gas-phase dissociative ionization e⁻ + MoCl4(OiPr) → MoCl4⁺ + OiPr + 2 e⁻
functional: PBE0-D3(BJ)//ωB97X-D3(BJ)
remark: not checked against measurements
Eth (thermochemical, 0 K): 11.13 eV

gas-phase ion-pair formation e⁻ + BEt2Cl → BEt2⁺ + Cl⁻ + e⁻
functional: ωB97M-V//ωB97X-D3(BJ)
remark: not checked against measurements
Eth (thermochemical, 0 K): 7.60 eV

gas-phase dissociative electron attachment e⁻ + BEt2 → BEt + C2H5⁻
functional: r²SCAN-D4//ωB97X-D3(BJ)
remark: not checked against measurements
Eth (thermochemical, 0 K): 3.72 eV

gas-phase dissociative electron attachment e⁻ + WPhF5 → WF5 + Ph⁻
functional: B2GP-PLYP-D3(BJ)//ωB97X-D3(BJ)
remark: not checked against measurements
Eth (thermochemical, 0 K): 1.62 eV

the gas-phase dissociative ionization e⁻ + SbHBr2 → SbHBr⁺ + Br + 2 e⁻
functional: r²SCAN-D4//ωB97X-D3(BJ)
remark: not checked against measurements
Eth (thermochemical, 0 K): 11.17 eV

gas-phase dissociative electron attachment e⁻ + SiH2(py) → SiH(py)⁻ + H, py: pyridine
functional: PBE0-D3(BJ)//ωB97X-D3(BJ)
remark: not checked against measurements
Eth (thermochemical, 0 K): 2.06 eV

electron-attachment-induced fragmentation of vapor-phase MoH3 into MoH2⁻ and neutral H
functional: ωB97M-V//ωB97X-D3(BJ)
remark: not checked against measurements
Eth (thermochemical, 0 K): 1.44 eV

gas-phase ion-pair formation e⁻ + GeHEt → GeEt⁺ + H⁻ + e⁻
functional: CCSD(T)//ωB97X-D3(BJ)
remark: not checked against measurements
Eth (thermochemical, 0 K): 9.08 eV

reaction MoF4Cl(g) + e⁻ → MoF4⁺(g) + Cl(g) + 2e⁻
functional: PBE0-D3(BJ)//ωB97X-D3(BJ)
remark: not checked against measurements
Eth (thermochemical, 0 K): 12.13 eV

gas-phase ion-pair formation e⁻ + GeCl3(StBu) → GeCl2(StBu)⁺ + Cl⁻ + e⁻
functional: PBE0-D3(BJ)//ωB97X-D3(BJ)
remark: not checked against measurements
Eth (thermochemical, 0 K): 7.54 eV

gas-phase dissociative ionization e⁻ + MoCp2Me → MoCpMe + Cp⁺ + 2 e⁻
functional: B2GP-PLYP-D3(BJ)//ωB97X-D3(BJ)
remark: not checked against measurements
Eth (thermochemical, 0 K): 12.62 eV

the gas-phase ion-pair formation e⁻ + WCl5(NCO) → WCl4(NCO)⁺ + Cl⁻ + e⁻
functional: r²SCAN-D4//ωB97X-D3(BJ)
remark: not checked against measurements
Eth (thermochemical, 0 K): 7.07 eV